rev-vdW-DF2//r²SCAN+rVV10 gives the reaction Et2S → C4H9S* + H* (by C-H scission; Et2S = diethyl sulfide) on bare Ru(0001) (1.01 nm² cell) (remark: not checked against measurements) an energy of the adsorbed products relative to the separated reactants, with surface annealing of -2.41 eV.
RPBE//rev-vdW-DF2 gives the reaction MoO(EtCp)* → MoO* + (EtCp)* on Mo(110) (remark: this method puts whole depositions too far uphill) a reaction energy at infinite separation of the adsorbed species of 0.44 eV.